According to PBEsol ΔSCF on r2SCAN+rVV10 geometries, a surface Si atom (bonded to H and 3 Si; 0.5 Å below the adsorbate-free surface's top heavy atom) beside intact adsorbed SiHMe3 on adsorbate-free Si(100) with buckled Si-Si dimers in a p(2×2) arrangement (adsorbed at an areal density of 0.85/nm²) (remark: its lab check passed, but had no case like this) has a core-level Si 2p3/2 binding energy (from the vacuum level of the adsorbate-free surface, calibrated to one measured line) of 104.92 eV and a core-level Si 2p3/2 binding-energy shift (relative to the substrate's own line) of 0.58 eV.
According to HSE06 ΔSCF on r2SCAN+rVV10 geometries, a Si atom (in C4H11NSi; bonded to 2 C and N, and to N of the surface) of reacted SiMe3(NMe2) (split into C4H11NSi (on N and Si), H (on N) and CH3 (on Si)) on adsorbate-free β-Si₃N₄(0001) (adsorbed at an areal density of 0.67/nm²) (remark: its lab check passed, but had no case like this; the surface is metastable, as it has a lower form; other products may be lower) has a core-level Si 2p3/2 binding energy (from the vacuum level of the adsorbate-free surface, calibrated to one measured line) of 107.85 eV and a core-level Si 2p3/2 binding-energy shift (relative to the substrate's own line) of 1.03 eV.
At the PBEsol ΔSCF on r2SCAN+rVV10 geometries level, a Si atom (bonded to 2 H, and to O of the surface) of intact adsorbed SiH2 on α-cristobalite SiO2(101) with 4.9 single silanols per nm² (coverage 0.61 per nm²) (remark: its lab check passed, but had no case like this; at best metastable, as a reacted form is lower) shows a core-level Si 2p3/2 binding energy (from the vacuum level of the adsorbate-free surface, calibrated to one measured line) of 106.12 eV and a core-level Si 2p3/2 binding-energy shift (relative to the substrate's own line) of -2.28 eV.
According to PBEsol ΔSCF on r2SCAN+rVV10 geometries, a Si atom (bonded to 4 O, and to O of the surface) of intact adsorbed Si(OEt)4 on a-InGaZnO₄ functionalized with OH at 6.9 groups/nm² (adsorbed at an areal density of 0.86/nm²) (remark: its lab check passed, but had no case like this; one small patch, and a learned potential made the glass; the surface is metastable, as it has a lower form; partly dissociated, with a bond stretched by over 18%; a bond of the surface opens) has a core-level Si 2p3/2 binding energy (from the vacuum level of the adsorbate-free surface, calibrated to one measured line) of 106.63 eV.
At the RPBE ΔSCF on r2SCAN+rVV10 geometries level, a surface Si atom (bonded to 3 Co and Si, and to N of the adsorbate; 0.1 Å above the adsorbate-free surface's top heavy atom) beside reacted SiH3(NEt2) (split into C4H12NSi (on Co and Si) and H (on Co and Si)) on CoSi₂(111) (bare, Si-Co-Si termination) (adsorbed at an areal density of 0.91/nm²) (remark: its lab check passed, but had no case like this; other products may be lower) shows a core-level Si 2p3/2 binding energy (from the Fermi level, calibrated to one measured line) of 99.61 eV and a core-level Si 2p3/2 binding-energy shift (relative to the substrate's own line) of 0.11 eV.
According to PBEsol ΔSCF on r2SCAN+rVV10 geometries, a Si atom (bonded to 2 H and 2 Cl, and to 3 Mo of the surface) of intact adsorbed SiH2Cl2 on pristine molybdenum (110) substrate (adsorbed at an areal density of 0.89/nm²) (remark: its lab check passed, but had no case like this; at best metastable, as a reacted form is lower) has a core-level Si 2p3/2 binding energy (from the Fermi level, calibrated to one measured line) of 101.01 eV.
At the PBEsol ΔSCF on r2SCAN+rVV10 geometries level, a surface Si atom (bonded to 4 Ni and Si, and to Si of the adsorbate; 0.1 Å above the adsorbate-free surface's top heavy atom) beside reacted SiMe2Cl2 (split into C2H6ClSi (on Ni and Si) and Cl (on Si)) on bare (010) surface of NiSi (space group Pnma, b < a and b < c) (adsorbed at an areal density of 0.89/nm²) (remark: its lab check passed, but had no case like this; the thin slab distorts; the surface is metastable, as it has a lower form; other products may be lower) shows a core-level Si 2p3/2 binding energy (from the Fermi level, calibrated to one measured line) of 99.33 eV and a core-level Si 2p3/2 binding-energy shift (relative to the substrate's own line) of -0.44 eV.
According to RPBE ΔSCF on r2SCAN+rVV10 geometries, a Si atom (in C4H10NSi; bonded to H and N, and to 3 Ru of the surface) of reacted SiH3(NEt2) (split into C4H10NSi (on Ru) and 3 × H (on Ru)) on pristine ruthenium (0001) substrate (adsorbed at an areal density of 0.99/nm²) (remark: its lab check passed, but had no case like this; other products may be lower) has a core-level Si 2p3/2 binding energy (from the Fermi level, calibrated to one measured line) of 99.36 eV.
At the RPBE ΔSCF on r2SCAN+rVV10 geometries level, a surface Si atom (bonded to Si and 4 Ti, and to Hf of the adsorbate; 0.2 Å below the adsorbate-free surface's top heavy atom; one of 2 alike) beside intact adsorbed HfCl4 on pristine (001) facet of C54-type TiSi₂ (adsorbed at an areal density of 0.64/nm²) (remark: its lab check passed, but had no case like this; the thin slab distorts; the surface is metastable, as it has a lower form; partly dissociated, with a bond stretched by over 18%) shows a core-level Si 2p3/2 binding energy (from the Fermi level, calibrated to one measured line) of 98.92 eV and a core-level Si 2p3/2 binding-energy shift (relative to the substrate's own line) of -0.16 eV.
According to PBEsol ΔSCF on r2SCAN+rVV10 geometries, a Si atom (in C3H9Si; bonded to 3 C, and to Ge of the surface) of the adsorbed product of the step SiMe3(NMe2) → SiMe3* + NMe2* on bare Ge(100), with buckled dimers (p(2×2)) (coverage 0.78 per nm²) (remark: its lab check passed, but had no case like this; the product may have lower forms) has a core-level Si 2p3/2 binding energy (from the vacuum level of the adsorbate-free surface, calibrated to one measured line) of 104.72 eV.
According to r2SCAN ΔSCF on r2SCAN+rVV10 geometries, a Si atom (bonded to 3 Cl and Si; one of 2 alike) of intact adsorbed Si2Cl6 on bare alpha-Al₂O₃ (0001) (adsorbed at an areal density of 0.73/nm²) (remark: its lab check passed, but had no case like this; at best metastable, as a reacted form is lower) has a core-level Si 2p3/2 binding energy (from the vacuum level of the adsorbate-free surface, calibrated to one measured line) of 109.18 eV.
At the HSE06 ΔSCF on r2SCAN+rVV10 geometries level, a Si atom (in C8H11O2Si; bonded to 2 O and C, and to 2 O of the surface) of the adsorbed product of the step O-H* + SiPh(OMe)3 → O-SiPh(OMe)2* + MeOH on hydroxylated monoclinic HfO2(-111), with 2.3 terminal OH and 2.3 bridging OH per nm² (coverage 0.76 per nm²) (remark: its lab check passed, but had no case like this; the product may have lower forms) shows a core-level Si 2p3/2 binding energy (from the vacuum level of the adsorbate-free surface, calibrated to one measured line) of 106.80 eV.